Calculations on YNi$_2$Ga$_4$ (space group I4/mmm) with DFT-r2SCAN yield a resistivity from phonons at 300 K (along c) of 82.20 μΩ cm, an electron-phonon coupling constant λ of 0.595 and an electrons' mean free path at 300 K of 3.373 nm.
With DFT-PBEsol, we obtain for YZrB$_4$ (space group P6/mmm) (remark: doubtful: two programs disagree under PBEsol) a resistivity from phonons at 300 K (along c) of 10.72 μΩ cm.
Calculations on TiTa2Ru5Al2 (space group P4/mmm) with DFT-r2SCAN (remark: doubtful) yield a resistivity from phonons at 300 K (along c) of 106.5 μΩ cm.
With DFT-PBEsol, we obtain for HfS (space group P6$_3$/mmc) a resistivity from phonons at 300 K (along c) of 23.96 μΩ cm and an electrons' mean free path at 300 K of 9.866 nm.
With DFT-PBEsol, we obtain for LiIr (space group P-6m2) (remark: doubtful) a resistivity from phonons at 300 K (along c) of 1604 μΩ cm and an electrons' mean free path at 300 K of 9.176 nm.
With DFT-r2SCAN, we obtain for SrPtAs (space group I41md) a resistivity from phonons at 300 K (along c) of 45.73 μΩ cm and an electrons' mean free path at 300 K of 5.408 nm.
With DFT-r2SCAN, we obtain for Ti2MoZn3 (space group P4/mmm) a resistivity from phonons at 300 K (along c) of 49.36 μΩ cm, an electron-phonon coupling constant λ of 0.466 and an electrons' mean free path at 300 K of 6.353 nm.
Calculations on Ti$_3$HfIn$_2$ (space group P4/mmm) with DFT-PBEsol (remark: doubtful) yield a resistivity from phonons at 300 K (along c) of 69.18 μΩ cm.
Calculations on T′-La$_2$CuO$_4$ (+2% biaxial strain in the (001) plane) with DFT-PBEsol (remark: doubtful) yield a resistivity from phonons at 300 K (along c) of 32860 μΩ cm.
Calculations on Y$_2$NiMg (space group P4/mmm) (on the lattice of Y2NiZn) with DFT-r2SCAN (remark: doubtful) yield a resistivity from phonons at 300 K (along c) of 38.75 μΩ cm.
Calculations on Y$_3$Ru$_2$Cd (space group P4/mmm) with DFT-r2SCAN yield a resistivity from phonons at 300 K (along c) of 17.22 μΩ cm and an electrons' mean free path at 300 K of 9.285 nm.
Calculations on Ta3V2CN4 (space group P3m1) with DFT-r2SCAN (remark: doubtful) yield a resistivity from phonons at 300 K (along c) of 430.8 μΩ cm.
Calculations on Sr$_2$PdCuAs$_2$ (space group P-6m2) with DFT-r2SCAN yield a resistivity from phonons at 300 K (along c) of 16550 μΩ cm.
With DFT-r2SCAN, we obtain for Ta$_3$MoAl$_2$C$_2$ (space group P3m1) (remark: doubtful) a resistivity from phonons at 300 K (along c) of 113.7 μΩ cm.